Calculated properties

La3Zn4Ge4 (C2/m) | r²SCAN | ε″ (interband, 3 eV) 18 | ε″ (interband, 5 eV) 8.7
SrRhGe (P4/nmm) | r2SCAN+rVV10 | principal component of the electric field gradient at the strontium site -4.10 ×10²¹ V/m² | EFG asymmetry parameter η at the Sr site 0.00 | absolute value of the nuclear quadrupole coupling constant of strontium 30.2 MHz | position of the highest-frequency peak in the strontium NQR spectrum 5.04 MHz | principal component of the electric field gradient at the rhodium site 0.66 ×10²¹ V/m² | EFG asymmetry parameter η at the Rh site 0.00
LaRuGeN (P4/nmm) | r²SCAN | principal component of the electric field gradient at the lanthanum site -17.2 ×10²¹ V/m² | EFG asymmetry parameter η at the La site 0.00 | absolute value of the nuclear quadrupole coupling constant of lanthanum 85.9 MHz | position of the highest-frequency peak in the lanthanum NQR spectrum 18.4 MHz | principal component of the electric field gradient at the ruthenium site 8.09 ×10²¹ V/m² | EFG asymmetry parameter η at the Ru site 0.00
tetragonal Tb2Pd2Pb (P4/mbm, tetragonal) | r²SCAN | E_f -0.92 eV atom⁻¹
orthorhombic Ba6Ag5Ge (Immm, orthorhombic) | r²SCAN | shortest Ba–Ge distance 3.43 Å | shortest Ba–Ag distance 3.49 Å
GeTe2 (Fdd2) | r2SCAN+rVV10 | energy above hull (E_hull) 40 meV atom⁻¹ | cohesive energy 3.03 eV atom⁻¹ | theoretical density 4.97 g/cc | formation energy with SOC -0.005 eV atom⁻¹
monoclinic Ra2AcIrO6 (C2/m, monoclinic) | r²SCAN | shortest Ir–O distance 1.97 Å | shortest Ac–O distance 2.42 Å | shortest Ra–O distance 3.01 Å
orthorhombic YbAcON (Pca21, orthorhombic) | r²SCAN | me*[001] 0.84 m₀ | conduction-band effective mass along a 1.1 m₀ | effective mass of electrons along the crystallographic b axis 1.5 m₀
monoclinic C20H12F4N2 (P21/c, monoclinic) | r2SCAN+rVV10 | mean atoms-in-molecules (AIM) charge on C 0.22 e | mean atoms-in-molecules (AIM) charge on H 0.08 e | mean atoms-in-molecules (AIM) charge on N -1.27 e | mean atoms-in-molecules (AIM) charge on F -0.69 e
cubic CaMgNiH4 (P213, cubic) | r²SCAN | mean atoms-in-molecules (AIM) charge on Ca 1.49 e | mean atoms-in-molecules (AIM) charge on Mg 1.62 e | mean atoms-in-molecules (AIM) charge on Ni -0.60 e | mean atoms-in-molecules (AIM) charge on H -0.63 e
Ni3Ir3Ga2 (Pmmm) | r²SCAN | resistivity–mean free path product along the worst axis 42.4 ×10⁻¹⁶ Ω m²
monoclinic Ra2CeNbO6 (C2/m, monoclinic) | r2SCAN+U | electron eff. mass (3° off the (100) normal) 1.1 m₀ | effective electron mass m*e (⊥ to that direction) 0.68 m₀